Compound & Symmetry & Theory & Remark & Energy relative to the composition-weighted average of SrWO4 and SrMoO4 in their I41/a forms [meV/atom] \\
\hline
Sr2MoWO8 & I-4 & LDA & doubtful: it includes the strain energy of another functional's geometry & 0.211 \\